Calculated properties

compound & space group & system & functional & result \\
\hline
ordered In$_{0.5}$Ga$_{0.5}$BiS & Cm, no. 8 & - & DFT (LDA) & lowest q = 0 optical phonon frequency ν$_{opt}$ (minus sign if imaginary) 44.22 cm^-1 \\
SrGaScS$_4$ & P4/nbm, no. 125 & - & DFT-r2SCAN & lowest q = 0 optical phonon frequency ν$_{opt}$ (minus sign if imaginary) 48.82 cm^-1; ⟨ε$_∞$⟩ 4.917; n$_∞$ (orientational average) 2.217; birefringence Δn (n$_e$ − n$_o$) 0.192 \\
MnNiCu$_2$ & I4/mmm, no. 139 & - & HISS & lowest q = 0 optical phonon frequency ν$_{opt}$ (minus sign if imaginary) 157.7 cm^-1 \\
Fe2PtPd & P4/mmm & +2.4% biaxial strain in the (001) plane, other dimensions held & DFT-PBEsol & lowest q = 0 optical phonon frequency ν$_{opt}$ (minus sign if imaginary) 101.7 cm^-1 \\